According to LAK, orthorhombic ordered PbS$_{0.25}$Se$_{0.5}$Te$_{0.25}$ (Pmmm, orthorhombic) has a ΔE$_f$ of -0.7 eV per atom.
According to DFT (PBE), Pb incorporated on the Ag sublattice (next to 6 Br) in cubic ordered AgBr$_{0.75}$Cl$_{0.25}$ (Pm-3m, cubic) (1-in-16 replacement) (remark: doubtful) has a substitution energy E$_{sub}$ of 0.0 eV.
According to DFT-LDA, a neutral Sb self-interstitial in rhombohedral GeSb$_2$Se$_2$Te$_2$ (R3m, rhombohedral) (28-atom cell, chemical potentials of the pure elements) has an E$_f$ of 2.5 eV.
According to DFT (PBE), Mn incorporated on the Sc sublattice (site 3 of 3) in orthorhombic ordered In$_{0.25}$Sc$_{0.75}$N (Pmm2, orthorhombic) (biaxially strained by +2% in the (001) plane ({10-10} in parent hexagonal indices), 1 out of 12 replaced) has a calculated largest energy gap near the Fermi level of 0.601 eV and a calculated ε(lowest unoccupied) − ε(highest occupied) of 0.601 eV.
According to DFT (PBE), hexagonal barium tantalum sulfide BaTaS$_3$ (P6$_3$/mmc, hexagonal) (remark: doubtful) has a near-Fermi-level density of states (DOS, window half-width ≈ 0.4 eV) of 0.270 states/eV per atom.
At the DFT (PBE) level, orthorhombic ordered Sn$_{0.5}$Si$_{0.5}$C (Imm2, orthorhombic) shows a volume of 15 Å3/atom.
At the SevenNet-0 (machine-learned potential) level, tetragonal silver palladium hydride Ag$_2$PdH$_4$ (I4/mmm, tetragonal) (remark: doubtful: it relaxed to a cell whose proportions differ from the given one's by over 8%) shows an elastic constant C$_{44}$ of 12.61 GPa, a maximum zone-centre phonon frequency ω$_{max}$ of the modelled cell of 1660 cm^-1, a Poisson's ratio (Hill) of 0.401, an aggregate compressional wave velocity V$_P$ of 3.715 km/s, a polycrystalline transverse sound velocity of 1.514 km/s and a Debye temperature Θ$_D$ from the average sound velocity of 230.2 K.
According to r²SCAN+D3(BJ)-ATM, a neutral Mg vacancy (site 1 of 2) in orthorhombic Mg$_2$BiSb$_3$O$_{12}$ (Cmm2, orthorhombic) (36-atom supercell) (remark: doubtful: the moment doesn't fit the electron count, so bands are partly filled on this k-mesh) has a total magnetization of the cell of 1.897 Bohr magnetons and a maximum spin magnetic moment on a single atom of 0.462 Bohr magnetons.